DFT results

formula, space group, case, method, remark, conduction band minimum below the vacuum level [eV], experiment
Li2Sr2CTe, Pmn21, "(100) surface, 4.1 Å film", PBE+D3(BJ), -, 0.84, -
AlGa5Se6, -, 2D sheet, DFT-LDA, doubtful, 4.25, -
InGaN2, #160, "(11-20) facet, 5.1 Å film", HSE06@PBE, -, 4.54, -
GeSiO4, C2221, "(110) surface, 10.0 Å film", GGA-PBEsol, -, 4.32, -
In2GaP2As, #44, "(100) facet, 4.2 Å film", GGA-PBE, -, 3.54, -
delta-GaSe, -, "2D sheet, 2 layers", PBE+D3(BJ), -, 3.99, GaSe (phase not stated): electron affinity = 3.35 eV
RbLi2H3, #164, "(11-20) facet, 10.0 Å film", r2SCAN meta-GGA, "doubtful: the cells may differ in a second way, such as a distortion that only some of them made, so their differences needn't come from the stated change", 0.36, -
wolframite InTaO4, P2/c, "(001) surface, 7.8 Å film", r2SCAN+rVV10, -, 3.69, -